Q: What does LC-ωPBE-D3(BJ)/SMD//B3LYP-D4 give for the aqueous reaction HF + Si(OH)3(OSi(OH)(OSi(OH)3)2) → Si(OH)4 + Si(OH)3(OSiF(OH)(OSi(OH)3)) (1 mol dm⁻³ in pure water, undissociated forms, no explicit solvent) (remark: checked against only a few measurements; the continuum hydrates HF too weakly)?
A: The free-energy change ΔG from reactants to products at 25 °C is -15.1 kJ mol⁻¹.

Task: estimate the r²SCAN with semicore states result for a Zn atom (bonded to 4 O at 1.92 to 1.99 Å) in a-InGaZnO (In:Ga:Zn = 1:3:2) (pristine structure from quench run 7) (remark: such values missed their lab check; a learned potential made the glass).
Answer: C_Q (e²qQ/h) of ⁶⁷Zn 9.8 MHz

Q: What does LAK on r²SCAN geometries give for 3C-SiC:Ga (F-43m, [Ga] = 3.0×10²¹ cm⁻³, 6.25% of Si sites) (neutral dopants in a periodic supercell, undoped r2SCAN lattice parameters, without SOC) (remark: not checked against measurements)?
A: The VBM energy of the doped crystal relative to the pristine VBM, after alignment at the host cores is 0.213 eV, the spectral weight retained by the valence band edge is 86 %, the gallium character of the valence band edge is 6.5 %, the host-core-aligned shift of the conduction band minimum (CBM) with doping is 0.195 eV, the conduction-band-edge spectral weight after doping is 97 % and the CBM weight on Ga is 4.3 %.

Q: What does r²SCAN+rVV10 give for the reaction Ge2H6(g) → GeH3* + GeH3* (dissociative adsorption; the two halves go to facing atoms of two dimer rows) at whichever two nearby dimer atoms give the lowest path (bare Si and bare Si) on clean Si(001)-2x1 with its in-plane lattice constant changed by +1.5% (surface cell area 2.44 nm²)?
A: The distance between Ge and Si at the transition state, the shorter of two bonds the reaction forms is 2.72 Å, the TS bond distance Ge-Si, longer of the two bonds formed in the reaction is 3.05 Å, the transition-state interatomic distance of the Ge–Ge bond broken in the reaction is 2.65 Å and the lower bound on ν‡ (imaginary mode, absolute value) is 157 cm^-1.